DFT results

With DFT-r2SCAN, we obtain for AgAlSeS (Cc) a bulk over shear modulus of 3.30, a longitudinal sound speed of 4.45 km/s, a transverse sound speed of 2.07 km/s, a mean sound speed of 2.33 km/s, a Debye temperature of 244 K and a minimum lattice thermal conductivity of 0.59 W/(m K).
With DFT-r2SCAN, we obtain for MgRu4Sn3 (I4/mmm) (remark: metallic, and in good metals electrons carry most of the heat) a bulk over shear modulus of 1.81, a longitudinal sound speed of 5.59 km/s, a transverse sound speed of 3.15 km/s, a mean sound speed of 3.50 km/s, a Debye temperature of 415 K and a minimum lattice thermal conductivity of 1.0 W/(m K).
With DFT-r2SCAN, we obtain for Sr2Pd4ZnAs3 (P-4m2) (remark: metallic, and in good metals electrons carry most of the heat) a bulk over shear modulus of 3.23, a longitudinal sound speed of 4.20 km/s, a transverse sound speed of 1.96 km/s, a mean sound speed of 2.21 km/s, a Debye temperature of 244 K and a minimum lattice thermal conductivity of 0.62 W/(m K).
Calculations on MgRu5Al6 (Immm) with DFT-r2SCAN (remark: metallic, and in good metals electrons carry most of the heat) yield a bulk over shear modulus of 1.67, a longitudinal sound speed of 6.92 km/s, a transverse sound speed of 3.99 km/s, a mean sound speed of 4.43 km/s, a Debye temperature of 551 K and a minimum lattice thermal conductivity of 1.4 W/(m K).
Calculations on NH4(HF)3F (R3c) with r2SCAN+rVV10 yield a bulk over shear modulus of 2.81, a longitudinal sound speed of 4.37 km/s, a transverse sound speed of 2.15 km/s, a mean sound speed of 2.41 km/s, a Debye temperature of 358 K and a minimum lattice thermal conductivity of 1.2 W/(m K).
Calculations on C4H6O7Sr (P21) with r2SCAN+rVV10 yield a bulk over shear modulus of 1.53, a longitudinal sound speed of 4.69 km/s, a transverse sound speed of 2.77 km/s, a mean sound speed of 3.07 km/s, a Debye temperature of 427 K and a minimum lattice thermal conductivity of 1.2 W/(m K).
With DFT-r2SCAN, we obtain for Y3Rh2AuZn3 (P-62m) (remark: metallic, and in good metals electrons carry most of the heat) a bulk over shear modulus of 2.83, a longitudinal sound speed of 4.25 km/s, a transverse sound speed of 2.08 km/s, a mean sound speed of 2.34 km/s, a Debye temperature of 260 K and a minimum lattice thermal conductivity of 0.65 W/(m K).
Calculations on Ca2MnHfO6 (P21/c) with r2SCAN+U yield a bulk over shear modulus of 1.74, a longitudinal sound speed of 7.42 km/s, a transverse sound speed of 4.23 km/s, a mean sound speed of 4.70 km/s, a Debye temperature of 621 K and a minimum lattice thermal conductivity of 1.7 W/(m K).